First-principles data

ZrTa₂Mo₂C₅ (zirconium tantalum molybdenum carbide) (C2/m), (100) biaxial strain, ε_∥ = +3%, ε_⊥ = 0
functional: GGA-PBEsol
density of electronic states g(E) within roughly 0.2 eV on either side of the Fermi level: 0.250 states/eV per atom
strain-induced change in total energy: 39.76 meV/atom
average in-plane stress (σ_xx + σ_yy)/2 (tensile > 0): 18.25 GPa

Cr (Im-3m), (001)-plane biaxial strain: +0.5%
functional: r2SCAN meta-GGA
density of electronic states g(E) within roughly 0.2 eV on either side of the Fermi level: 0.624 states/eV per atom
average band velocity magnitude at E_F: 5.599 10⁵ m/s
strain-induced change in total energy: 1.039 meV/atom
average in-plane stress (σ_xx + σ_yy)/2 (tensile > 0): 2.956 GPa

Co₂Ag₂Cu₃ intermetallic (Cm)
functional: HSEsol
density of electronic states g(E) within roughly 0.2 eV on either side of the Fermi level: 0.256 states/eV per atom
spin polarization near E_F: -17.17 %
maximum local spin moment: 2.305 Bohr magnetons

PtAg intermetallic (R-3m), (0001)-plane biaxial strain: +0.5%
functional: GGA-PBEsol
density of electronic states g(E) within roughly 0.2 eV on either side of the Fermi level: 0.737 states/eV per atom
average band velocity magnitude at E_F: 4.904 10⁵ m/s
strain-induced change in total energy: 0.833 meV/atom
average in-plane stress (σ_xx + σ_yy)/2 (tensile > 0): 1.694 GPa

TaCo intermetallic (Pm-3m)
functional: r2SCAN meta-GGA
remark: not the ground state
density of electronic states g(E) within roughly 0.2 eV on either side of the Fermi level: 0.308 states/eV per atom
average band velocity magnitude at E_F: 4.731 10⁵ m/s
spin polarization near E_F: 35.84 %
Voigt–Reuss–Hill shear modulus: 98.57 GPa
isotropic Young's modulus in the Voigt–Reuss–Hill (VRH) scheme: 257.3 GPa
elastic stiffness coefficient c11: 336.1 GPa

Sr₆Pt₂Au intermetallic (P-31m)
functional: PBEsol+SOC
density of electronic states g(E) within roughly 0.2 eV on either side of the Fermi level: 0.507 states/eV per atom

Sc₅Co₄Pd intermetallic (P4/mmm), (001) biaxial strain, ε_∥ = -3%, ε_⊥ = 0
functional: N12
density of electronic states g(E) within roughly 0.2 eV on either side of the Fermi level: 0.444 states/eV per atom
average in-plane stress (σ_xx + σ_yy)/2 (tensile > 0): -9.718 GPa

Ni6In2SnSb (P-6m2)
functional: GGA-PBEsol
density of electronic states g(E) within roughly 0.2 eV on either side of the Fermi level: 0.584 states/eV per atom

PdAu₆Sn intermetallic (I4/mmm)
functional: HSE06 hybrid DFT
density of electronic states g(E) within roughly 0.2 eV on either side of the Fermi level: 0.228 states/eV per atom

Ca₅In₄Sn intermetallic (P4/mmm)
functional: r2SCAN meta-GGA
density of electronic states g(E) within roughly 0.2 eV on either side of the Fermi level: 0.446 states/eV per atom

TiIr₂Ga intermetallic (I4/mmm)
functional: HSE12s
density of electronic states g(E) within roughly 0.2 eV on either side of the Fermi level: 0.193 states/eV per atom
average band velocity magnitude at E_F: 9.140 10⁵ m/s

PdAg₆ intermetallic (R-3m)
functional: GGA-PBEsol
density of electronic states g(E) within roughly 0.2 eV on either side of the Fermi level: 0.274 states/eV per atom

Mn2AlIn (P4/mmm)
functional: GGA-PBEsol
density of electronic states g(E) within roughly 0.2 eV on either side of the Fermi level: 0.556 states/eV per atom
average band velocity magnitude at E_F: 4.461 10⁵ m/s
spin polarization near E_F: -37.31 %
Voigt–Reuss–Hill shear modulus: 71.06 GPa
isotropic Young's modulus in the Voigt–Reuss–Hill (VRH) scheme: 179.0 GPa
elastic stiffness coefficient c11: 205.9 GPa

MnAs (manganese arsenide) (P6₃/mmc)
functional: LDA (VWN)
density of electronic states g(E) within roughly 0.2 eV on either side of the Fermi level: 0.835 states/eV per atom
average band velocity magnitude at E_F: 3.168 10⁵ m/s
spin polarization near E_F: -20.11 %
maximum local spin moment: 2.299 Bohr magnetons
observed: ordered moment 2.7 μB (NiAs type, powder, for Mn, 293 K, magnetic form factor extrapolated to zero scattering vector, neutron diffraction)

TiTaCr (Imma)
functional: HSEsol
density of electronic states g(E) within roughly 0.2 eV on either side of the Fermi level: 0.573 states/eV per atom

WV₂C (tungsten vanadium carbide) (Cmcm), under uniaxial strain of +3% in the [100] direction, other dimensions fixed
functional: AM05
density of electronic states g(E) within roughly 0.2 eV on either side of the Fermi level: 0.500 states/eV per atom

Y3Os2Au (P4/mmm)
functional: r2SCAN meta-GGA
density of electronic states g(E) within roughly 0.2 eV on either side of the Fermi level: 0.415 states/eV per atom

Mn2B3 (Cmcm), spins ferromagnetic
functional: r2SCAN meta-GGA
density of electronic states g(E) within roughly 0.2 eV on either side of the Fermi level: 0.352 states/eV per atom
spin polarization near E_F: -7.74 %
maximum local spin moment: 2.275 Bohr magnetons

YPo (P6₃/mmc)
functional: N12
density of electronic states g(E) within roughly 0.2 eV on either side of the Fermi level: 0.754 states/eV per atom
Voigt–Reuss–Hill shear modulus: 24.47 GPa
isotropic Young's modulus in the Voigt–Reuss–Hill (VRH) scheme: 63.87 GPa
elastic stiffness coefficient c11: 77.34 GPa
elastic stiffness coefficient c12: 38.00 GPa
elastic stiffness coefficient c13: 44.09 GPa

TaRuPd₄ intermetallic (F-43m), lattice fixed to that of TaRuNi₄
functional: HISS
density of electronic states g(E) within roughly 0.2 eV on either side of the Fermi level: 0.665 states/eV per atom

BaMgAg₂Al intermetallic (I-4m2)
functional: LAK
density of electronic states g(E) within roughly 0.2 eV on either side of the Fermi level: 0.526 states/eV per atom

CaNiO2 (P4/mmm)
functional: r²SCAN-L
remark: doubtful: the average over energy may be far from the value at the Fermi level itself, and can even change the other way
density of electronic states g(E) within roughly 0.2 eV on either side of the Fermi level: 0.507 states/eV per atom

SnCd₂SSe₂ (P-3m1)
functional: r2SCAN meta-GGA
density of electronic states g(E) within roughly 0.2 eV on either side of the Fermi level: 0.070 states/eV per atom

Ti₂GaC (titanium gallium carbide) (R3m)
functional: rVV10
density of electronic states g(E) within roughly 0.2 eV on either side of the Fermi level: 0.333 states/eV per atom
average band velocity magnitude at E_F: 4.273 10⁵ m/s